Simulation summary

Ru2Si/Si(110) interface, with Te segregation | r2SCAN | interfacial energy γ: -0.18 J m⁻²
hexagonal Si3N4(11-20)/HgCdO2(010) | r2SCAN+rVV10 with HSE06 band edges | valence band offset of Si3N4 with respect to HgCdO2: 0.83 eV | conduction band offset of Si3N4 with respect to HgCdO2: 4.77 eV
OsSi(100) covered by Tl(10-11) | r2SCAN+rVV10 | shortest film–substrate distance: 2.71 Å | interface dipole Δ: -1.37 eV
Yb on α-Ga2O3(11-20) | r2SCAN with HSE06 band edges (remark: this method failed its lab check) | electron injection barrier: -0.08 eV | hole injection barrier: 4.71 eV
NiB(010) covered by WSi2(001) | r2SCAN+rVV10 | separation work: 2.79 J m⁻² | shortest film–substrate distance: 2.18 Å | contact potential difference V_CPD: -0.58 eV
CuGaSe2(110)/AlP(110) | r2SCAN+rVV10 with dielectric-dependent hybrid r2SCAN band edges (remark: this method missed its lab check) | conduction band offset of CuGaSe2 with respect to AlP: -0.39 eV
Na2S5(110)/LaSeF(10-12) | r2SCAN+rVV10 with HSE06 band edges | valence band offset of Na2S5 with respect to LaSeF: -0.19 eV | conduction band offset of Na2S5 with respect to LaSeF: 0.14 eV
a-Al2O3 with a crystalline Ni overlayer, with 2 O/nm² at the interface | r2SCAN with HSE06 band edges (remark: a learned potential made the glass; doubtful) | hole injection barrier: 3.165 eV